crystal & space group & case & functional & remark & mean Fermi velocity ⟨v$_{F}$⟩ [10⁵ m/s] \\
\hline
TaCo$_{2}$Ag & #225 & - & RPBE & - & 3.178 \\
zirconium monosilicide (ZrSi) & #216 & at p = 12 GPa & LDA & - & 2.756 \\
CaSn & #63 & - & TPSS & doubtful & 3.981 \\
PrLuAgZn & #99 & - & r²SCAN & - & 1.650 \\
Nb$_{2}$Mo & #164 & - & rSCAN & doubtful & 5.728 \\
PdNiAuZn & #216 & - & r²SCAN & - & 5.245 \\
Cu$_{3}$Ni & #139 & uniaxial strain ε = +2% along [100] & WC & - & 5.544 \\
hcp tin & - & at p = 4.5 GPa & WC & doubtful & 13.40 \\